| Formula | Symmetry | Functional | Remark | Result |
|---|---|---|---|---|
| monoclinic XeF4(10-2)/tetragonal CuInSe2(110) | - | r²SCAN+rVV10 with HSE06 band edges | - | valence offset (film less substrate) -1.26 eV; conduction offset (film less substrate) 2.64 eV |
| Cmcm Sr2Ta2O7(010) on P-4m2 AlInAs2(100) [zincblende (110)] | - | r²SCAN+rVV10 | - | work of separation 1.05 J/m²; shortest distance across 1.89 Å; interface dipole -1.99 eV |
| 2D heterostructure Ca(OH)2/PbI2 | - | r²SCAN+rVV10 with HSE06 band edges | this method failed a lab check: barrier for holes | hole barrier from the lower sheet into the upper -0.684 eV |
| NbC(100)/ML SnSe2 junction | - | r²SCAN+rVV10 with HSE06 band edges | this method failed a lab check: a barrier's change between two contacts, against spectra | electron barrier -0.0651 eV; hole barrier 1.50 eV |
| orthorhombic TaNi3(010) grown on body-centered cubic V(110) | - | r²SCAN+rVV10 | - | work of separation 5.49 J/m²; shortest distance across 2.35 Å; contact potential -0.205 eV |
| Ni(111) coating on SnO2(101) | - | r²SCAN+rVV10 | this method failed a lab check: a work of adhesion's change between two substrates | work of separation 2.20 J/m²; work of adhesion (at most twice the metal's surface energy) 2.20 J/m²; contact angle 96.2 degrees |
| rhombohedral Ni3S2(10-11) grown on hexagonal WC(10-10) | - | r²SCAN+rVV10 | - | work of separation 2.51 J/m²; shortest distance across 1.79 Å; contact potential -0.800 eV |
| monoclinic HfSe3(001) grown on cubic CdTe(110) | - | r²SCAN+rVV10 | - | work of separation 0.214 J/m²; shortest distance across 3.79 Å; interface dipole -0.122 eV |
| face-centered cubic Ag(100) grown on tetragonal SrS2(112) | - | r²SCAN+rVV10 | this method failed a lab check: work of separation | work of separation 0.936 J/m² |
| GaAs/GaAs0.5P0.5 on GaAs(001) | - | HSE06+SOC | - | electron barrier from the first layer into the second 0.285 eV; hole barrier from the first layer into the second 0.144 eV; calculated first layer's gap 1.30 eV; calculated second layer's gap 1.73 eV |
| chalcopyrite MgGeAs2(100)/cubic Cs2PtCl6(111) | - | r²SCAN+rVV10 with HSE06 band edges | - | valence offset (film less substrate) 2.07 eV; conduction offset (film less substrate) 0.431 eV |
| monoclinic NbTe2(20-1) grown on tetragonal MgF2(101) | - | r²SCAN+rVV10 | - | shortest distance across 3.10 Å; interface dipole -0.0783 eV |
| monoclinic NbSb2(001)/zircon-type YVO4(110) interface | - | r²SCAN+rVV10 with HSE06 band edges | this method failed a lab check: a barrier's change between two metals on one substrate | electron barrier 0.386 eV; hole barrier 4.07 eV |
| Rh(111) coating on Sr-terminated SrHfO3(010) | - | r²SCAN+rVV10 with HSE06 band edges | - | electron barrier 2.77 eV |
| tetragonal La2O2Te(101)/tetragonal Ba4As2O(101) | - | r²SCAN+rVV10 with HSE06 band edges | - | valence offset (film less substrate) -0.703 eV; conduction offset (film less substrate) 0.781 eV |
| orthorhombic SrGd2O4(001) grown on orthorhombic ScAlN2(010) [wurtzite (10-10)] | - | r²SCAN+rVV10 | - | work of separation 2.23 J/m²; shortest distance across 2.07 Å; interface dipole -0.0664 eV |
| cubic BP(111)B/orthorhombic BaCO3(001) | - | r²SCAN+rVV10 with HSE06 band edges | - | valence offset (film less substrate) 2.65 eV; conduction offset (film less substrate) -1.66 eV |
| body-centered cubic Nb(100) grown on orthorhombic ScAlN2(010) [wurtzite (10-10)] | - | r²SCAN+rVV10 | - | shortest distance across 2.08 Å; interface dipole 1.67 eV |
| 2D heterostructure WS2/ZrNI | - | r²SCAN+rVV10 with HSE06 band edges | this method failed a lab check: barrier for holes | hole barrier from the lower sheet into the upper 0.464 eV |
| Fm-3m Pt(100) on I4/mmm BaO2(110), fit 3 | - | r²SCAN+rVV10 | this method failed a lab check: work of separation | work of separation 1.18 J/m² |
| Ni5O6 | C2/m | DFT (r2SCAN) | - | calculated least direct gap 0.29 eV |
| cubic KCl(100) grown on anti-K2NiF4-type Ca4P2O(001) | - | r²SCAN+rVV10 | - | work of separation 0.794 J/m²; shortest distance across 2.80 Å; interface dipole -0.976 eV |
| hexagonal Hf(10-11) grown on ε-GaSe(0001), coincidence cell 2 | - | r²SCAN+rVV10 | - | shortest distance across 2.62 Å; interface dipole -0.632 eV |
| fcc Cu(111)/orthorhombic BaB2Se6(001) interface | - | r²SCAN+rVV10 with HSE06 band edges | this method failed a lab check: a barrier's change between two metals on one substrate | electron barrier 0.950 eV; hole barrier 1.64 eV |
| Ibam SiS2(100) on F-43m InSb(111)A | - | r²SCAN+rVV10 with HSE06 band edges | - | valence offset (film less substrate) -2.78 eV; conduction offset (film less substrate) 1.01 eV |
| face-centered cubic Au(111) grown on t-HfO2(100), coincidence cell 4 | - | r²SCAN+rVV10 | this method failed a lab check: work of separation | work of separation 0.987 J/m² |
| Ni2HfSb | P63/mmc | DFT-PBEsol | - | shear modulus 69 GPa; Young's modulus 182 GPa |
| fcc Cu(100) grown on tetragonal YSi2(001) | - | r²SCAN+rVV10 | - | work of separation 2.73 J/m²; shortest distance across 2.22 Å; contact potential 0.0445 eV |
| cubic Laves phase MgCu2(111) grown on tetragonal Ca3BN3(110) | - | r²SCAN+rVV10 | - | shortest distance across 2.04 Å; interface dipole 1.14 eV |
| CaBe2As2 | P-3m1 | hybrid DFT (HSE06) | - | complexity factor of the holes in HSE06 0.9; hole mass in HSE06, in the lightest direction 0.23 mₑ; hole mass in HSE06, in the heaviest direction 0.52 mₑ; least vertical distance from the holes' band to the next, near its edge, in HSE06 0.15 eV; assured complexity factor of the holes in HSE06 0.9; assured density-of-states mass of the holes in HSE06 0.27 mₑ |
| 2D heterostructure Bi2Te3/SnSe | - | r²SCAN+rVV10 with HSE06 band edges | unreliable, as it has next to no gap; this method failed a lab check: barrier for holes | hole barrier from the lower sheet into the upper 0.807 eV |
| Ti5N2 | C2/c | DFT (r2SCAN) | - | shear modulus 97 GPa; Young's modulus 247 GPa |